DFT results

Formula, Theory, Shortest bond from adsorbate Br to surface W [Å], Longest C-Si bond length within the adsorbate [Å], Si-Br bond length within the adsorbate [Å]
SiBr(CH3)3 adsorbate on W(110), rev-vdW-DF2, 2.77, 1.87, 2.35